Computed values

Q: What does rev-vdW-DF2 give for the ruthenium (10-15) surface with adsorbed C6H6 (surface cell area 1.69 nm²)?
A: The work function Φ at 0.6 nm⁻² is 4.45 eV, the mean net charge per adsorbate from Bader analysis, coverage 0.6 per nm² is -0.31 e, the work function Φ at 1.2 nm⁻² is 4.11 eV, the mean net charge per adsorbate from Bader analysis, coverage 1.2 per nm² is -0.36 e, the work function Φ at 1.8 nm⁻² is 3.87 eV and the mean net charge per adsorbate from Bader analysis, coverage 1.8 per nm² is -0.38 e.

Q: What does r2SCAN+rVV10 give for an inhibitor layer of trimethoxy(phenyl)silane (bound by SiPh(OMe)3 → SiC9H13O3* + ½ H2) on pristine Mo(110) (inhibitor coverage 0.7 nm⁻² (molecules), 1.54 nm² cell)?
A: The work function φ is 3.56 eV.

Task: estimate the rev-vdW-DF2 result for an adlayer of dmap on Al/Ni-terminated NiAl(110) (1.64 nm² cell, dmap: 1-dimethylamino-2-propoxide) (remark: the surface itself rearranges; at best metastable in rev-vdW-DF2; a forced packing, past saturation).
Answer: work function Φ at 4.9 nm⁻² 3.30 eV and mean net charge per adsorbate from Bader analysis, coverage 4.9 per nm² -0.87 e

Q: What does rev-vdW-DF2 give for the C6H6* adlayer on Mo–Si-terminated tetragonal MoSi2(110) (surface cell area 1.25 nm²)?
A: The work function Φ at 0.8 nm⁻² is 4.06 eV, the mean net charge per adsorbate from Bader analysis, coverage 0.8 per nm² is -0.05 e, the work function Φ at 1.6 nm⁻² is 3.84 eV, the mean net charge per adsorbate from Bader analysis, coverage 1.6 per nm² is -0.07 e, the work function Φ at 2.4 nm⁻² is 3.72 eV and the mean net charge per adsorbate from Bader analysis, coverage 2.4 per nm² is -0.08 e.

Task: estimate the RPBE on rescaled r2SCAN geometries result for a substrate-free layer, 0.19 nm thick, parallel to the (100) plane of Ir (Fm-3m) (1 ML thick) (remark: this method missed its lab check on elements' work functions; the relaxation wasn't fully converged).
Answer: electron work function 5.64 eV

Task: estimate the rev-vdW-DF2 result for the tungsten (110) surface with adsorbed HCOO (surface cell area 1.14 nm²) (remark: a forced packing, past saturation).
Answer: work function Φ at 9.7 nm⁻² 5.58 eV, mean net charge per adsorbate from Bader analysis, coverage 9.7 per nm² -0.63 e, work function Φ at 10.5 nm⁻² 5.85 eV, mean net charge per adsorbate from Bader analysis, coverage 10.5 per nm² -0.63 e, work function Φ at 11.4 nm⁻² 5.96 eV and mean net charge per adsorbate from Bader analysis, coverage 11.4 per nm² -0.67 e

Q: What does RPBE//r2SCAN+rVV10 give for bare Cu(111) following oxygen adsorption, 4.6 × 10¹⁴ cm⁻² O added (0.66 nm² surface cell) (remark: r2SCAN+rVV10 missed its lab check on level shifts)?
A: The E_vac − E_F is 5.46 eV and the change in surface work function compared with the surface before modification is 0.80 eV.

Q: What does RPBE//r2SCAN+rVV10 give for initially bare TiN(100) with 1.4 × 10¹⁴ N cm⁻² replaced by O (0.71 nm² surface cell)?
A: The E_vac − E_F is 2.54 eV and the change in surface work function compared with the surface before modification is -0.09 eV.

Q: What does rev-vdW-DF2//r2SCAN+rVV10 give for bare Al(111) following nitrogen adsorption, 14.5 × 10¹⁴ cm⁻² N added (0.83 nm² surface cell) (remark: a rebuilt layer, which a real surface needn't reach; r2SCAN+rVV10 missed its lab check on level shifts)?
A: The E_vac − E_F is 3.96 eV and the change in surface work function compared with the surface before modification is -0.28 eV.